Simulation summary

HfIn2 in I41/amd, (001) slab, 13.4 Å thick
functional: MS-B86bl
remark: doubtful: it includes the strain energy of another functional's geometry
surface energy γ: 1.18 J m-2

Hf4CN3 in C2/m, neutral V_{Hf} defect (site 4 of 4), 48-site supercell
functional: HSE06
D(E) averaged from about 0.4 eV below to about 0.4 eV above E_F: 0.195 states/eV per atom

DyRh2Si2 in I4/mmm
functional: r²SCAN
calculated electronic band gap: 0.00 eV

Ca3LaSn12 in P4/mmm, neutral N_{i} defect, 32-site supercell
functional: r²SCAN
D(E) averaged from about 0.4 eV below to about 0.4 eV above E_F: 0.417 states/eV per atom

WMo3Se4Te4, neutral Mo_{Se} defect (site 3 of 4) in a sheet, 72-site supercell
functional: r²SCAN
remark: doubtful
IP: 4.85 eV

YScSb in P4/nmm
functional: PBEsol
calculated electronic band gap: 0.00 eV

IrCo in I41/amd, (001) slab, 9.3 Å thick
functional: r²SCAN
D(E) averaged from about 0.2 eV below to about 0.2 eV above E_F: 1.081 states/eV per atom
degree of spin polarisation around E_F: -19.64 %
maximum atom-resolved spin moment: 2.018 μ_B

Ba2SrZn in P4mm, (110) slab, 11.4 Å thick
functional: r²SCAN
⟨d_NN⟩: 3.536 angstrom
film thickness t from the outermost nuclear positions: 9.325 angstrom
minimum interatomic distance: 3.242 angstrom

YRu4P2 in P42/mnm, (001) slab, 5.6 Å thick
functional: HSE06
D(E) averaged from about 0.2 eV below to about 0.2 eV above E_F: 0.654 states/eV per atom

Hf2NbTe6, neutral V_{Te} defect (next to 1 Hf and 2 Nb) in a sheet, 27-site supercell
functional: HSE06
remark: doubtful: the result may have an error that comes from the set-up or the analysis
work function Φ: 4.79 eV

TiTcCoSn in F-43m, (110) slab, 6.5 Å thick
functional: r²SCAN
⟨d_NN⟩: 2.560 angstrom
film thickness t from the outermost nuclear positions: 4.874 angstrom
minimum interatomic distance: 2.493 angstrom

La2Ni2Sn in P4/mbm
functional: PET-OMat-S (machine-learned potential)
enthalpy of formation: -0.54 eV per atom

Mo4AlS8 in I-4m2, (001) slab, 14.5 Å thick
functional: LDA
work function Φ: 5.21 eV

Zr8Sn, (110)-oriented film, ~14 Å thick ({100} of the parent cubic lattice), outermost Zr replaced by Sc
functional: HSE06
work function Φ: 3.33 eV

NbMoW4CN5 in Pm
functional: r²SCAN
average volume per atom: 10.3 A^3/atom

In3GaO6 in R-3
functional: LDA
calculated widest band gap in the vicinity of the Fermi level: 1.366 eV
calculated E_LUMO − E_HOMO: 1.366 eV